DFT results

We ran DFT (r2SCAN) on tetragonal CaCo₂Si₂ (I4/mmm) and found that its electrical resistivity due to phonon scattering at 300 K in the direction of highest conductivity, calculated with r²SCAN is 8.44 μΩ·cm, its resistivity anisotropy ρ_max/ρ_min (r2SCAN) is 1.68, its phonon contribution to the resistivity at 77 K (Ziman formula, r2SCAN meta-GGA) is 1.06 μΩ·cm, its phonon-limited (1/ρ)(dρ/dT) at T = 300 K from r2SCAN is 0.406 % per K, its τ_Drude(300 K) is 24.9 fs and its r2SCAN plasma frequency is 4.12 eV.